Crystal, Case, Functional, Remark, Result
the gas-phase dissociation CF3CH2CHF2 → CF3CH2CHF + F, "parent molecule: 1,1,1,3,3-pentafluoropropane", CCSD(T)//ωB97X-D3(BJ), not checked against measurements, bond dissociation energy at 0 K 5.10 eV
a-SiO2 with a surface OH coverage of 4.1 per nm², "MoCl5 adsorbed on a full inhibitor layer of 2,2,6,6-tetramethyl-3,5-heptanedione (enol) (bound by Hthd + OH* → C11H19O2* + H2O; 1.4 per nm²), less one molecule per cell,, in-plane cell area 1.45 nm², pressure of the gas 10 Pa", transition-state theory on r2SCAN+rVV10, not checked against measurements; one patch of a glass that a learned potential made; the slab has a lower form; with estimated vibrations, "log10 θeq of the intact molecule at 400 °C, neglecting reactions -4.4"